Relaxed structures from a DFT study of an adlayer of PtCp on Pt(111)

They can include metastable forms and reference structures, such as a clean host or a free molecule. Learned potentials proposed many of the starting structures, and made any amorphous part.

A slab (C5H5Pt101), relaxed in rev-vdW-DF2 with the first 50 atoms held:
111
Lattice="13.9799 0 0 -6.99 12.107 0 0 0 27.5" pbc="T T F"
Pt 0 0 6
Pt 2.796 0 6
Pt 5.592 0 6
Pt 8.388 0 6
Pt 11.184 0 6
Pt -1.398 2.421 6
Pt 1.398 2.421 6
Pt 4.194 2.421 6
Pt 6.99 2.421 6
Pt 9.786 2.421 6
Pt -2.796 4.843 6
Pt 0 4.843 6
Pt 2.796 4.843 6
Pt 5.592 4.843 6
Pt 8.388 4.843 6
Pt -4.194 7.264 6
Pt -1.398 7.264 6
Pt 1.398 7.264 6
Pt 4.194 7.264 6
Pt 6.99 7.264 6
Pt -5.592 9.686 6
Pt -2.796 9.686 6
Pt 0 9.686 6
Pt 2.796 9.686 6
Pt 5.592 9.686 6
Pt 0 1.614 8.283
Pt 2.796 1.614 8.283
Pt 5.592 1.614 8.283
Pt 8.388 1.614 8.283
Pt 11.184 1.614 8.283
Pt -1.398 4.036 8.283
Pt 1.398 4.036 8.283
Pt 4.194 4.036 8.283
Pt 6.99 4.036 8.283
Pt 9.786 4.036 8.283
Pt -2.796 6.457 8.283
Pt 0 6.457 8.283
Pt 2.796 6.457 8.283
Pt 5.592 6.457 8.283
Pt 8.388 6.457 8.283
Pt -4.194 8.878 8.283
Pt -1.398 8.878 8.283
Pt 1.398 8.878 8.283
Pt 4.194 8.878 8.283
Pt 6.99 8.878 8.283
Pt -5.592 11.3 8.283
Pt -2.796 11.3 8.283
Pt 0 11.3 8.283
Pt 2.796 11.3 8.283
Pt 5.592 11.3 8.283
Pt 4.192 0.805 10.539
Pt 7.002 0.805 10.539
Pt 0.003 3.226 10.544
Pt 2.798 3.22 10.539
Pt 5.597 3.226 10.542
Pt 8.396 3.219 10.539
Pt 11.19 3.226 10.544
Pt -1.393 5.648 10.543
Pt 1.406 5.646 10.542
Pt 9.788 5.645 10.541
Pt 4.203 5.653 10.539
Pt 6.991 5.653 10.539
Pt -2.789 8.067 10.543
Pt 0.004 8.068 10.543
Pt 2.8 8.07 10.544
Pt 8.396 8.069 10.545
Pt -4.188 10.487 10.545
Pt -1.393 10.493 10.541
Pt 1.403 10.489 10.544
Pt 1.384 0.792 10.563
Pt 9.81 0.793 10.562
Pt 12.588 0.803 10.559
Pt 5.598 8.091 10.563
Pt 4.2 10.49 10.559
Pt 6.997 10.489 10.559
Pt 8.381 -0.001 12.843
Pt -1.391 2.446 12.84
Pt 1.413 2.424 12.836
Pt 4.206 2.42 12.837
Pt 6.992 2.42 12.837
Pt 9.783 2.428 12.843
Pt -2.79 4.846 12.838
Pt 0.011 4.845 12.838
Pt 2.808 4.836 12.832
Pt 5.599 4.834 12.837
Pt 8.393 4.837 12.832
Pt 4.2 7.25 12.836
Pt 7.005 7.247 12.839
Pt -4.179 7.252 12.838
Pt -1.388 7.258 12.841
Pt 1.401 7.254 12.838
Pt -5.556 9.665 12.844
Pt -2.778 9.679 12.838
Pt 0.001 9.678 12.838
Pt 2.778 9.667 12.839
Pt -4.171 12.103 12.839
Pt -1.39 12.106 12.832
Pt 0.047 0.014 12.879
Pt 11.15 0.019 12.874
Pt 5.603 9.638 12.879
Pt 5.591 11.302 14.859
H 10.461 0.108 16.716
H 12.791 1.497 16.73
H 6.77 9.322 16.729
H 4.064 9.571 16.729
H -6.141 11.809 16.722
C 12.691 0.415 16.752
C 6.215 10.256 16.755
C 4.781 10.387 16.753
C 6.779 11.571 16.754
C 4.469 11.786 16.752

A slab (C5H5Pt101), relaxed in rev-vdW-DF2 with the first 50 atoms held:
111
Lattice="13.9799 0 0 -6.99 12.107 0 0 0 27.5" pbc="T T F"
Pt 0 0 6
Pt 2.796 0 6
Pt 5.592 0 6
Pt 8.388 0 6
Pt 11.184 0 6
Pt -1.398 2.421 6
Pt 1.398 2.421 6
Pt 4.194 2.421 6
Pt 6.99 2.421 6
Pt 9.786 2.421 6
Pt -2.796 4.843 6
Pt 0 4.843 6
Pt 2.796 4.843 6
Pt 5.592 4.843 6
Pt 8.388 4.843 6
Pt -4.194 7.264 6
Pt -1.398 7.264 6
Pt 1.398 7.264 6
Pt 4.194 7.264 6
Pt 6.99 7.264 6
Pt -5.592 9.686 6
Pt -2.796 9.686 6
Pt 0 9.686 6
Pt 2.796 9.686 6
Pt 5.592 9.686 6
Pt 0 1.614 8.283
Pt 2.796 1.614 8.283
Pt 5.592 1.614 8.283
Pt 8.388 1.614 8.283
Pt 11.184 1.614 8.283
Pt -1.398 4.036 8.283
Pt 1.398 4.036 8.283
Pt 4.194 4.036 8.283
Pt 6.99 4.036 8.283
Pt 9.786 4.036 8.283
Pt -2.796 6.457 8.283
Pt 0 6.457 8.283
Pt 2.796 6.457 8.283
Pt 5.592 6.457 8.283
Pt 8.388 6.457 8.283
Pt -4.194 8.878 8.283
Pt -1.398 8.878 8.283
Pt 1.398 8.878 8.283
Pt 4.194 8.878 8.283
Pt 6.99 8.878 8.283
Pt -5.592 11.3 8.283
Pt -2.796 11.3 8.283
Pt 0 11.3 8.283
Pt 2.796 11.3 8.283
Pt 5.592 11.3 8.283
Pt 1.406 0.802 10.546
Pt 4.2 0.805 10.542
Pt 6.994 0.804 10.545
Pt 2.799 3.226 10.542
Pt 5.599 3.228 10.543
Pt 11.191 3.225 10.546
Pt 1.399 5.645 10.538
Pt 4.198 5.649 10.54
Pt 6.998 5.646 10.537
Pt -2.791 8.069 10.545
Pt 0.005 8.066 10.542
Pt 2.802 8.068 10.54
Pt 5.595 8.068 10.54
Pt 8.392 8.066 10.543
Pt -4.189 10.489 10.542
Pt -1.392 10.489 10.543
Pt 1.405 10.491 10.542
Pt 4.199 10.494 10.538
Pt 6.994 10.491 10.542
Pt 9.789 0.811 10.558
Pt 12.592 0.81 10.556
Pt 0.003 3.219 10.557
Pt 8.398 3.221 10.558
Pt -1.4 5.645 10.558
Pt 9.797 5.646 10.558
Pt 1.426 2.414 12.845
Pt 4.203 2.417 12.836
Pt 6.979 2.416 12.844
Pt 2.811 4.841 12.837
Pt 5.593 4.841 12.838
Pt 0.035 4.852 12.833
Pt 8.368 4.854 12.836
Pt -4.195 7.277 12.845
Pt -1.383 7.274 12.841
Pt 1.411 7.264 12.837
Pt 4.201 7.26 12.839
Pt 6.992 7.265 12.838
Pt -5.583 9.681 12.836
Pt -2.787 9.685 12.839
Pt 0.008 9.681 12.836
Pt 2.803 9.674 12.837
Pt 5.602 9.673 12.837
Pt -6.969 12.087 12.846
Pt -4.18 12.099 12.84
Pt -1.393 12.1 12.839
Pt 1.397 12.09 12.841
Pt 4.204 12.073 12.833
Pt -1.353 2.395 12.861
Pt 9.759 2.398 12.862
Pt -2.789 4.878 12.861
Pt 11.196 3.224 14.85
H 10.467 1.033 16.715
H -0.929 1.849 16.703
C 10.812 2.063 16.74
C 12.178 2.496 16.738
H 8.891 3.247 16.713
C 9.977 3.236 16.741
C -1.784 3.932 16.739
C 10.831 4.386 16.74
H -0.899 4.562 16.716
H 10.505 5.423 16.708

A slab (C5H5Pt101), relaxed in rev-vdW-DF2 with the first 50 atoms held:
111
Lattice="13.9799 0 0 -6.99 12.107 0 0 0 27.5" pbc="T T F"
Pt 0 0 6
Pt 2.796 0 6
Pt 5.592 0 6
Pt 8.388 0 6
Pt 11.184 0 6
Pt -1.398 2.421 6
Pt 1.398 2.421 6
Pt 4.194 2.421 6
Pt 6.99 2.421 6
Pt 9.786 2.421 6
Pt -2.796 4.843 6
Pt 0 4.843 6
Pt 2.796 4.843 6
Pt 5.592 4.843 6
Pt 8.388 4.843 6
Pt -4.194 7.264 6
Pt -1.398 7.264 6
Pt 1.398 7.264 6
Pt 4.194 7.264 6
Pt 6.99 7.264 6
Pt -5.592 9.686 6
Pt -2.796 9.686 6
Pt 0 9.686 6
Pt 2.796 9.686 6
Pt 5.592 9.686 6
Pt 0 1.614 8.283
Pt 2.796 1.614 8.283
Pt 5.592 1.614 8.283
Pt 8.388 1.614 8.283
Pt 11.184 1.614 8.283
Pt -1.398 4.036 8.283
Pt 1.398 4.036 8.283
Pt 4.194 4.036 8.283
Pt 6.99 4.036 8.283
Pt 9.786 4.036 8.283
Pt -2.796 6.457 8.283
Pt 0 6.457 8.283
Pt 2.796 6.457 8.283
Pt 5.592 6.457 8.283
Pt 8.388 6.457 8.283
Pt -4.194 8.878 8.283
Pt -1.398 8.878 8.283
Pt 1.398 8.878 8.283
Pt 4.194 8.878 8.283
Pt 6.99 8.878 8.283
Pt -5.592 11.3 8.283
Pt -2.796 11.3 8.283
Pt 0 11.3 8.283
Pt 2.796 11.3 8.283
Pt 5.592 11.3 8.283
Pt 1.401 0.798 10.543
Pt 4.206 0.803 10.54
Pt 6.996 0.798 10.541
Pt 9.787 0.79 10.539
Pt 12.573 0.802 10.538
Pt 0.001 3.221 10.54
Pt 2.803 3.219 10.539
Pt 5.603 3.23 10.537
Pt 8.387 3.231 10.535
Pt 11.178 3.223 10.537
Pt -1.394 5.644 10.543
Pt 1.401 5.643 10.54
Pt 4.2 5.642 10.532
Pt -0.001 8.068 10.542
Pt 2.799 8.069 10.533
Pt -4.172 10.489 10.532
Pt 1.405 10.484 10.538
Pt 6.994 5.677 10.583
Pt 9.793 5.655 10.562
Pt -2.796 8.07 10.558
Pt 5.605 8.073 10.582
Pt 8.384 8.054 10.568
Pt -1.395 10.484 10.552
Pt 4.222 10.468 10.589
Pt 6.98 10.489 10.552
Pt 8.313 9.774 12.724
Pt 2.81 0.018 12.837
Pt -0.023 0.057 12.841
Pt 1.407 2.427 12.837
Pt 4.202 2.407 12.835
Pt 6.993 2.398 12.833
Pt 9.782 2.397 12.834
Pt 12.579 2.419 12.835
Pt 0.01 4.826 12.84
Pt 2.797 4.822 12.834
Pt 5.588 4.812 12.831
Pt 8.39 4.798 12.841
Pt 11.203 4.798 12.841
Pt -1.37 7.233 12.841
Pt 1.397 7.248 12.833
Pt 4.159 7.23 12.803
Pt 0.01 9.672 12.845
Pt 2.785 9.671 12.843
Pt -1.389 12.09 12.837
Pt 1.4 12.09 12.841
Pt 4.182 12.105 12.848
Pt 9.816 7.178 12.857
Pt -2.748 9.667 12.888
Pt 6.98 7.226 12.994
Pt 5.585 9.674 13.003
Pt -4.447 8.986 14.797
C 6.708 7.72 15.031
C 5.964 9.037 15.052
H 4.887 9.02 15.28
H 6.131 6.853 15.388
C 7.969 7.957 15.802
C 6.777 9.968 15.784
H 6.492 10.998 15.997
H 8.434 7.123 16.336
C 7.944 9.33 16.28
H -5.454 9.734 17.113

A slab (C5H5Pt101), relaxed in rev-vdW-DF2 with the first 50 atoms held:
111
Lattice="13.9799 0 0 -6.99 12.107 0 0 0 27.5" pbc="T T F"
Pt 0 0 6
Pt 2.796 0 6
Pt 5.592 0 6
Pt 8.388 0 6
Pt 11.184 0 6
Pt -1.398 2.421 6
Pt 1.398 2.421 6
Pt 4.194 2.421 6
Pt 6.99 2.421 6
Pt 9.786 2.421 6
Pt -2.796 4.843 6
Pt 0 4.843 6
Pt 2.796 4.843 6
Pt 5.592 4.843 6
Pt 8.388 4.843 6
Pt -4.194 7.264 6
Pt -1.398 7.264 6
Pt 1.398 7.264 6
Pt 4.194 7.264 6
Pt 6.99 7.264 6
Pt -5.592 9.686 6
Pt -2.796 9.686 6
Pt 0 9.686 6
Pt 2.796 9.686 6
Pt 5.592 9.686 6
Pt 0 1.614 8.283
Pt 2.796 1.614 8.283
Pt 5.592 1.614 8.283
Pt 8.388 1.614 8.283
Pt 11.184 1.614 8.283
Pt -1.398 4.036 8.283
Pt 1.398 4.036 8.283
Pt 4.194 4.036 8.283
Pt 6.99 4.036 8.283
Pt 9.786 4.036 8.283
Pt -2.796 6.457 8.283
Pt 0 6.457 8.283
Pt 2.796 6.457 8.283
Pt 5.592 6.457 8.283
Pt 8.388 6.457 8.283
Pt -4.194 8.878 8.283
Pt -1.398 8.878 8.283
Pt 1.398 8.878 8.283
Pt 4.194 8.878 8.283
Pt 6.99 8.878 8.283
Pt -5.592 11.3 8.283
Pt -2.796 11.3 8.283
Pt 0 11.3 8.283
Pt 2.796 11.3 8.283
Pt 5.592 11.3 8.283
Pt 1.396 0.825 10.522
Pt 9.782 0.803 10.537
Pt 12.579 0.809 10.536
Pt 0.001 3.234 10.534
Pt 8.389 3.225 10.526
Pt 11.182 3.231 10.537
Pt 1.408 5.64 10.54
Pt 4.198 5.647 10.544
Pt 6.994 5.648 10.54
Pt -1.393 5.652 10.539
Pt 9.793 5.652 10.535
Pt 0.004 8.075 10.54
Pt 2.8 8.068 10.54
Pt 5.6 8.07 10.543
Pt -4.189 10.476 10.546
Pt 1.4 10.49 10.542
Pt 4.206 10.49 10.542
Pt 4.209 0.819 10.559
Pt 6.977 0.791 10.568
Pt 2.827 3.218 10.589
Pt 5.587 3.221 10.568
Pt -2.778 8.082 10.551
Pt 8.398 8.069 10.553
Pt -1.4 10.52 10.591
Pt 7.005 10.486 10.558
Pt 2.738 0.083 12.711
Pt 13.944 0.009 12.833
Pt 7.037 2.435 12.801
Pt 9.8 2.417 12.832
Pt 12.567 2.429 12.837
Pt 1.354 2.468 12.843
Pt -2.79 4.834 12.839
Pt 0.003 4.848 12.841
Pt 8.398 4.841 12.829
Pt 2.804 4.858 12.849
Pt 5.605 4.851 12.836
Pt -1.372 7.23 12.844
Pt 9.792 7.231 12.833
Pt 1.414 7.26 12.835
Pt 4.204 7.263 12.835
Pt 6.997 7.259 12.841
Pt 0.027 9.668 12.842
Pt 2.806 9.681 12.834
Pt 5.594 9.68 12.845
Pt 1.42 12.1 12.838
Pt 4.197 12.101 12.835
Pt -2.758 9.607 12.854
Pt 8.37 9.655 12.906
Pt 4.195 2.419 12.997
Pt -1.378 12.103 13.004
Pt -4.102 10.794 14.814
C 5.359 0.518 15.04
C 4.584 1.817 15.049
H 5.134 2.745 15.27
H 6.402 0.594 15.384
C 3.369 1.579 15.777
C -2.46 11.655 15.826
H 2.614 2.34 15.979
C 3.343 0.255 16.286
H -1.963 10.854 16.38
H -4.293 12.064 17.117

A slab (C10H10Pt102), relaxed in rev-vdW-DF2 with the first 50 atoms held:
122
Lattice="13.9799 0 0 -6.99 12.107 0 0 0 27.5" pbc="T T F"
Pt 0 0 6
Pt 2.796 0 6
Pt 5.592 0 6
Pt 8.388 0 6
Pt 11.184 0 6
Pt -1.398 2.421 6
Pt 1.398 2.421 6
Pt 4.194 2.421 6
Pt 6.99 2.421 6
Pt 9.786 2.421 6
Pt -2.796 4.843 6
Pt 0 4.843 6
Pt 2.796 4.843 6
Pt 5.592 4.843 6
Pt 8.388 4.843 6
Pt -4.194 7.264 6
Pt -1.398 7.264 6
Pt 1.398 7.264 6
Pt 4.194 7.264 6
Pt 6.99 7.264 6
Pt -5.592 9.686 6
Pt -2.796 9.686 6
Pt 0 9.686 6
Pt 2.796 9.686 6
Pt 5.592 9.686 6
Pt 0 1.614 8.283
Pt 2.796 1.614 8.283
Pt 5.592 1.614 8.283
Pt 8.388 1.614 8.283
Pt 11.184 1.614 8.283
Pt -1.398 4.036 8.283
Pt 1.398 4.036 8.283
Pt 4.194 4.036 8.283
Pt 6.99 4.036 8.283
Pt 9.786 4.036 8.283
Pt -2.796 6.457 8.283
Pt 0 6.457 8.283
Pt 2.796 6.457 8.283
Pt 5.592 6.457 8.283
Pt 8.388 6.457 8.283
Pt -4.194 8.878 8.283
Pt -1.398 8.878 8.283
Pt 1.398 8.878 8.283
Pt 4.194 8.878 8.283
Pt 6.99 8.878 8.283
Pt -5.592 11.3 8.283
Pt -2.796 11.3 8.283
Pt 0 11.3 8.283
Pt 2.796 11.3 8.283
Pt 5.592 11.3 8.283
Pt 1.401 0.802 10.537
Pt 4.21 0.815 10.539
Pt 7.006 0.805 10.541
Pt 9.793 0.783 10.536
Pt 12.579 0.802 10.542
Pt 0.001 3.23 10.539
Pt 2.804 3.224 10.539
Pt 5.609 3.236 10.537
Pt 8.397 3.229 10.534
Pt 11.189 3.226 10.533
Pt 1.405 5.645 10.543
Pt 4.204 5.646 10.533
Pt 2.803 8.069 10.536
Pt -4.165 10.493 10.535
Pt 9.796 5.65 10.555
Pt -1.388 5.668 10.568
Pt 6.999 5.68 10.583
Pt -2.792 8.07 10.556
Pt 0.002 8.067 10.555
Pt 5.609 8.077 10.579
Pt 8.388 8.059 10.568
Pt -1.389 10.497 10.551
Pt 1.389 10.47 10.568
Pt 4.221 10.47 10.583
Pt 6.99 10.489 10.566
Pt 5.616 0.037 12.834
Pt -0.005 0.058 12.849
Pt 2.803 0.06 12.836
Pt -1.39 2.415 12.842
Pt 1.412 2.438 12.839
Pt 4.212 2.432 12.841
Pt 7.008 2.415 12.838
Pt 9.8 2.396 12.833
Pt 2.809 4.83 12.841
Pt 5.598 4.823 12.838
Pt 8.395 4.792 12.842
Pt 11.209 4.786 12.842
Pt 1.423 7.244 12.838
Pt 4.178 7.237 12.809
Pt 9.801 7.162 12.833
Pt -2.789 9.744 12.834
Pt -5.629 9.767 12.766
Pt 1.423 12.104 12.846
Pt 11.193 -0.001 12.853
Pt 0.025 4.816 12.852
Pt -1.377 7.192 12.883
Pt 0.038 9.698 12.871
Pt 2.818 9.674 12.852
Pt 6.993 7.229 12.994
Pt 5.621 9.68 12.995
Pt -4.352 8.914 14.829
Pt -1.438 8.842 14.896
C 6.734 7.732 15.031
C 6.013 9.062 15.045
H 4.935 9.06 15.274
H 6.141 6.876 15.386
C 7.997 7.948 15.806
C 6.843 9.982 15.774
H 6.582 11.022 15.971
H 1.026 7.877 16.162
C 7.989 9.322 16.28
H 0.545 10.551 16.284
H 8.425 7.104 16.354
C 0.088 8.346 16.45
C -0.167 9.765 16.525
H -1.263 6.589 16.829
C -1.122 7.666 16.807
C -1.523 9.954 16.924
H -2.023 10.912 17.044
C -2.118 8.656 17.108
H -5.408 9.724 17.114
H -3.122 8.453 17.468

A slab (C10H10Pt102), relaxed in rev-vdW-DF2 with the first 50 atoms held:
122
Lattice="13.9799 0 0 -6.99 12.107 0 0 0 27.5" pbc="T T F"
Pt 0 0 6
Pt 2.796 0 6
Pt 5.592 0 6
Pt 8.388 0 6
Pt 11.184 0 6
Pt -1.398 2.421 6
Pt 1.398 2.421 6
Pt 4.194 2.421 6
Pt 6.99 2.421 6
Pt 9.786 2.421 6
Pt -2.796 4.843 6
Pt 0 4.843 6
Pt 2.796 4.843 6
Pt 5.592 4.843 6
Pt 8.388 4.843 6
Pt -4.194 7.264 6
Pt -1.398 7.264 6
Pt 1.398 7.264 6
Pt 4.194 7.264 6
Pt 6.99 7.264 6
Pt -5.592 9.686 6
Pt -2.796 9.686 6
Pt 0 9.686 6
Pt 2.796 9.686 6
Pt 5.592 9.686 6
Pt 0 1.614 8.283
Pt 2.796 1.614 8.283
Pt 5.592 1.614 8.283
Pt 8.388 1.614 8.283
Pt 11.184 1.614 8.283
Pt -1.398 4.036 8.283
Pt 1.398 4.036 8.283
Pt 4.194 4.036 8.283
Pt 6.99 4.036 8.283
Pt 9.786 4.036 8.283
Pt -2.796 6.457 8.283
Pt 0 6.457 8.283
Pt 2.796 6.457 8.283
Pt 5.592 6.457 8.283
Pt 8.388 6.457 8.283
Pt -4.194 8.878 8.283
Pt -1.398 8.878 8.283
Pt 1.398 8.878 8.283
Pt 4.194 8.878 8.283
Pt 6.99 8.878 8.283
Pt -5.592 11.3 8.283
Pt -2.796 11.3 8.283
Pt 0 11.3 8.283
Pt 2.796 11.3 8.283
Pt 5.592 11.3 8.283
Pt 4.193 0.806 10.541
Pt 7.001 0.806 10.54
Pt 0.001 3.231 10.541
Pt 2.796 3.217 10.537
Pt 5.598 3.226 10.543
Pt 8.399 3.218 10.539
Pt 11.194 3.23 10.54
Pt 1.41 5.645 10.544
Pt 9.788 5.645 10.543
Pt 4.206 5.65 10.54
Pt 6.991 5.652 10.54
Pt 2.803 8.066 10.546
Pt 8.396 8.067 10.546
Pt 1.388 0.785 10.561
Pt 9.808 0.787 10.559
Pt 12.589 0.803 10.556
Pt -1.391 5.669 10.564
Pt -2.787 8.066 10.557
Pt 0.008 8.066 10.557
Pt 5.599 8.094 10.562
Pt -4.167 10.476 10.566
Pt -1.391 10.494 10.555
Pt 1.385 10.477 10.565
Pt 4.194 10.489 10.553
Pt 7.006 10.488 10.553
Pt 2.814 0.009 12.849
Pt 5.602 0.029 12.836
Pt 8.389 0.009 12.844
Pt -1.388 2.44 12.841
Pt 1.415 2.423 12.835
Pt 4.208 2.428 12.842
Pt 6.997 2.428 12.843
Pt 9.789 2.427 12.842
Pt -2.791 4.832 12.84
Pt 0.022 4.829 12.843
Pt 2.818 4.829 12.838
Pt 5.603 4.832 12.846
Pt 8.391 4.83 12.836
Pt 1.432 7.237 12.846
Pt 4.211 7.244 12.841
Pt 7.001 7.241 12.844
Pt 9.778 7.238 12.842
Pt 2.797 9.667 12.842
Pt 0.046 0.018 12.876
Pt 11.154 0.023 12.869
Pt -1.384 7.21 12.877
Pt 5.606 9.636 12.87
Pt -5.568 9.667 12.851
Pt -2.816 9.703 12.874
Pt 0.041 9.7 12.877
Pt -1.391 8.864 14.859
Pt 5.591 11.297 14.852
H 10.673 0.492 16.707
H -0.758 1.407 16.728
H -1.798 6.588 16.713
H 0.644 7.766 16.732
H -3.677 8.535 16.73
H 6.365 9.126 16.721
H 3.761 9.884 16.723
H 0.265 10.46 16.728
H -2.395 10.936 16.737
H -6.088 11.366 16.727
C 4.579 11.985 16.75
C 12.917 0.364 16.755
C -1.607 7.658 16.755
C -0.313 8.281 16.759
C -2.601 8.688 16.761
C -0.515 9.704 16.764
C -1.923 9.957 16.766
C 6 10.149 16.756
C 4.619 10.55 16.752
C 6.806 11.331 16.758

A slab (C10H10Pt102), relaxed in rev-vdW-DF2 with the first 50 atoms held:
122
Lattice="13.9799 0 0 -6.99 12.107 0 0 0 27.5" pbc="T T F"
Pt 0 0 6
Pt 2.796 0 6
Pt 5.592 0 6
Pt 8.388 0 6
Pt 11.184 0 6
Pt -1.398 2.421 6
Pt 1.398 2.421 6
Pt 4.194 2.421 6
Pt 6.99 2.421 6
Pt 9.786 2.421 6
Pt -2.796 4.843 6
Pt 0 4.843 6
Pt 2.796 4.843 6
Pt 5.592 4.843 6
Pt 8.388 4.843 6
Pt -4.194 7.264 6
Pt -1.398 7.264 6
Pt 1.398 7.264 6
Pt 4.194 7.264 6
Pt 6.99 7.264 6
Pt -5.592 9.686 6
Pt -2.796 9.686 6
Pt 0 9.686 6
Pt 2.796 9.686 6
Pt 5.592 9.686 6
Pt 0 1.614 8.283
Pt 2.796 1.614 8.283
Pt 5.592 1.614 8.283
Pt 8.388 1.614 8.283
Pt 11.184 1.614 8.283
Pt -1.398 4.036 8.283
Pt 1.398 4.036 8.283
Pt 4.194 4.036 8.283
Pt 6.99 4.036 8.283
Pt 9.786 4.036 8.283
Pt -2.796 6.457 8.283
Pt 0 6.457 8.283
Pt 2.796 6.457 8.283
Pt 5.592 6.457 8.283
Pt 8.388 6.457 8.283
Pt -4.194 8.878 8.283
Pt -1.398 8.878 8.283
Pt 1.398 8.878 8.283
Pt 4.194 8.878 8.283
Pt 6.99 8.878 8.283
Pt -5.592 11.3 8.283
Pt -2.796 11.3 8.283
Pt 0 11.3 8.283
Pt 2.796 11.3 8.283
Pt 5.592 11.3 8.283
Pt 6.995 0.801 10.546
Pt 9.789 0.801 10.537
Pt 12.588 0.801 10.544
Pt 8.389 3.223 10.539
Pt 11.199 3.23 10.534
Pt 1.407 5.646 10.545
Pt 4.201 5.645 10.545
Pt 6.992 5.639 10.539
Pt 9.788 5.648 10.543
Pt 2.804 8.066 10.545
Pt 5.6 8.069 10.541
Pt 8.396 8.074 10.541
Pt 4.192 10.489 10.539
Pt 7.003 10.489 10.541
Pt 1.411 0.79 10.553
Pt 4.202 0.801 10.563
Pt 0.019 3.217 10.553
Pt 2.801 3.222 10.553
Pt 5.579 3.212 10.564
Pt -1.392 5.663 10.554
Pt -2.797 8.079 10.554
Pt 0.005 8.065 10.553
Pt -4.163 10.503 10.591
Pt -1.389 10.489 10.563
Pt 1.387 10.476 10.564
Pt 5.629 0.006 12.849
Pt 8.415 -0.001 12.842
Pt 1.359 2.434 12.846
Pt 7.018 2.422 12.844
Pt 9.799 2.415 12.831
Pt 12.572 2.411 12.843
Pt 0.004 4.833 12.84
Pt 5.611 4.843 12.844
Pt 8.396 4.832 12.841
Pt 11.182 4.826 12.838
Pt 2.812 4.856 12.841
Pt 1.433 7.249 12.844
Pt 9.768 7.239 12.84
Pt 4.214 7.261 12.843
Pt 6.995 7.252 12.836
Pt 2.825 9.679 12.847
Pt 5.598 9.675 12.835
Pt 8.382 9.671 12.847
Pt 4.2 12.1 12.841
Pt 6.969 12.087 12.842
Pt 4.244 2.441 12.88
Pt -1.394 7.21 12.853
Pt -2.818 9.689 12.899
Pt 0.059 9.695 12.878
Pt -4.191 12.069 12.905
Pt 2.769 1.666 14.859
Pt -1.354 8.828 14.859
H 1.052 3.389 16.546
H 3.721 3.848 16.637
H -2.463 6.737 16.648
H 0.241 6.997 16.564
H 0.648 0.713 16.72
C 1.826 2.635 16.669
C 3.235 2.879 16.712
C -1.908 7.668 16.718
C -0.476 7.806 16.674
C -0.165 9.201 16.747
H 0.83 9.635 16.699
C 2.896 0.588 16.843
C 1.61 1.218 16.751
C 3.901 1.608 16.821
C -2.474 8.978 16.82
H -3.538 9.201 16.842
C -1.397 9.931 16.839
H 4.978 1.459 16.851
H -1.49 11.012 16.892
H -3.92 11.624 16.888

A slab (C10H10Pt102), relaxed in rev-vdW-DF2 with the first 50 atoms held:
122
Lattice="13.9799 0 0 -6.99 12.107 0 0 0 27.5" pbc="T T F"
Pt 0 0 6
Pt 2.796 0 6
Pt 5.592 0 6
Pt 8.388 0 6
Pt 11.184 0 6
Pt -1.398 2.421 6
Pt 1.398 2.421 6
Pt 4.194 2.421 6
Pt 6.99 2.421 6
Pt 9.786 2.421 6
Pt -2.796 4.843 6
Pt 0 4.843 6
Pt 2.796 4.843 6
Pt 5.592 4.843 6
Pt 8.388 4.843 6
Pt -4.194 7.264 6
Pt -1.398 7.264 6
Pt 1.398 7.264 6
Pt 4.194 7.264 6
Pt 6.99 7.264 6
Pt -5.592 9.686 6
Pt -2.796 9.686 6
Pt 0 9.686 6
Pt 2.796 9.686 6
Pt 5.592 9.686 6
Pt 0 1.614 8.283
Pt 2.796 1.614 8.283
Pt 5.592 1.614 8.283
Pt 8.388 1.614 8.283
Pt 11.184 1.614 8.283
Pt -1.398 4.036 8.283
Pt 1.398 4.036 8.283
Pt 4.194 4.036 8.283
Pt 6.99 4.036 8.283
Pt 9.786 4.036 8.283
Pt -2.796 6.457 8.283
Pt 0 6.457 8.283
Pt 2.796 6.457 8.283
Pt 5.592 6.457 8.283
Pt 8.388 6.457 8.283
Pt -4.194 8.878 8.283
Pt -1.398 8.878 8.283
Pt 1.398 8.878 8.283
Pt 4.194 8.878 8.283
Pt 6.99 8.878 8.283
Pt -5.592 11.3 8.283
Pt -2.796 11.3 8.283
Pt 0 11.3 8.283
Pt 2.796 11.3 8.283
Pt 5.592 11.3 8.283
Pt 6.99 0.805 10.54
Pt 9.801 0.802 10.539
Pt 2.804 3.225 10.546
Pt 5.598 3.218 10.539
Pt 8.393 3.224 10.543
Pt 11.191 3.219 10.54
Pt 4.204 5.642 10.544
Pt 7 5.655 10.537
Pt 9.787 5.651 10.541
Pt 5.59 8.069 10.541
Pt -1.39 10.488 10.546
Pt 1.403 10.493 10.543
Pt 4.197 10.483 10.54
Pt 1.401 0.809 10.553
Pt 4.179 0.789 10.562
Pt 12.611 0.798 10.56
Pt 0.007 3.248 10.566
Pt -1.395 5.643 10.555
Pt 1.406 5.645 10.557
Pt -2.768 8.056 10.566
Pt 0.008 8.066 10.557
Pt 2.783 8.055 10.564
Pt 8.402 8.091 10.561
Pt -4.182 10.482 10.553
Pt 6.997 10.489 10.556
Pt 5.618 0.002 12.844
Pt 8.401 0.003 12.836
Pt 1.415 2.43 12.842
Pt 4.22 2.417 12.841
Pt 7.006 2.417 12.845
Pt 9.784 2.411 12.843
Pt 12.575 2.416 12.844
Pt 2.837 4.827 12.846
Pt 5.615 4.831 12.838
Pt 8.389 4.827 12.842
Pt 11.163 4.819 12.836
Pt 6.997 7.248 12.835
Pt 9.786 7.244 12.848
Pt 4.217 7.252 12.843
Pt 0.018 9.705 12.843
Pt 2.808 9.686 12.84
Pt 5.581 9.668 12.841
Pt 4.191 12.101 12.842
Pt 2.846 0.013 12.869
Pt 13.946 0.013 12.871
Pt 0.008 4.801 12.878
Pt -1.424 7.273 12.873
Pt 1.451 7.278 12.879
Pt 8.395 9.637 12.876
Pt -2.768 9.675 12.85
Pt 0.012 6.46 14.861
Pt -5.583 11.301 14.854
H 3.473 0.232 16.707
H 1.069 1.482 16.725
H -1.14 4.464 16.735
H 1.569 4.758 16.738
H -2.246 6.928 16.729
H 2.116 7.407 16.719
H -0.232 8.76 16.735
H 7.337 9.259 16.73
H -3.957 9.664 16.728
H 6.126 11.68 16.725
C 1.231 0.407 16.754
C -0.597 5.405 16.766
C 0.835 5.559 16.765
C -1.181 6.711 16.764
C 1.125 6.962 16.76
C -0.118 7.679 16.762
C 7.837 10.224 16.76
C -4.719 10.437 16.756
C 7.198 11.504 16.758
C -4.487 11.851 16.751
